{"formula": "4H-SiC", "sg": "P63mc", "case": "B on C's site next to vanadium (V, which isn't a vacancy) on Si's site, in its lowest form at each charge", "xc": "DD-r2SCAN", "remark": "not checked against measurements", "minimum principal component of the elastic dipole tensor, charge state -1, Fermi level at the valence band maximum (positive for expansion) [eV]": 8.1, "intermediate principal value of the elastic dipole tensor (positive = expansive) for charge state -1, Fermi level at the VBM [eV]": 13.6, "maximum principal elastic dipole, charge -1, E_F − E_VBM = 0 (positive for expansion) [eV]": 15.6}